At the r²SCAN level, AgAu3 (P63/mmc) shows a volume of 18 Å³/atom.
According to r²SCAN, Sc8SiTe3 (Pm) has a volume of 23 Å³/atom.
According to r²SCAN, LaZn₆Ga₂ (P4/mmm) has a volume of 17 Å³/atom.
According to r²SCAN+rVV10, NaPuTe₂ (R3̄m) has a volume of 32 Å³/atom.
At the r²SCAN level, Y2AgZn3Ga4 (P-4m2) shows a volume of 18 Å³/atom.
At the r²SCAN level, Li3Ca2TaO6 (C2/m) shows a volume of 11 Å³/atom.
According to r²SCAN+rVV10, Ag2InGeSe4 (Pmn21) has a volume of 27 Å³/atom.
According to r²SCAN+rVV10, Li₂Hf(BO₃)₂ (P3̄) has a volume of 11 Å³/atom.
According to r²SCAN+rVV10, Rb2Hg2Te2Se (C2/m) has a volume of 36 Å³/atom.
At the r²SCAN+rVV10 level, K₂Cu₂ThSe₄ (C2/m) shows a volume of 25 Å³/atom.
At the r²SCAN level, SrNbF₆ (C2) shows a volume of 17 Å³/atom.
At the r²SCAN level, FeNi₄Al (C2/m) shows a volume of 11 Å³/atom.
At the r²SCAN+U level, CaFe₂O₄ (calcium ferrite) (Cmcm) shows a volume of 11 Å³/atom.
At the r²SCAN level, CaLaF₅ (C2/c) shows a volume of 14 Å³/atom.
According to r²SCAN, RhCu (P4/nmm) has a volume of 13 Å³/atom.
According to r²SCAN+rVV10, RbLi₂TeI (I4mm) has a volume of 31 Å³/atom.
According to r²SCAN+U, CoFeGe2O6 (C2/c) has a volume of 11 Å³/atom.
At the r²SCAN level, Ta₃VW (C2/m) shows a volume of 17 Å³/atom.
According to r²SCAN, SrCa₂Pt₉ (R3̄m) has a volume of 19 Å³/atom.
At the r²SCAN level, Hf₃NiPt₂GaAl₂ (Amm2) shows a volume of 17 Å³/atom.
According to r²SCAN, Sr₅Rh₂Ag₂ (Cmce) has a volume of 30 Å³/atom.
According to r²SCAN, HfPd₅Zn₄ (P4/mmm) has a volume of 15 Å³/atom.
At the r²SCAN+rVV10 level, Y6PtTe5 (C2/m) shows a volume of 29 Å³/atom.
According to r²SCAN, CaAg₄Zn₂Al (R3̄m) has a volume of 19 Å³/atom.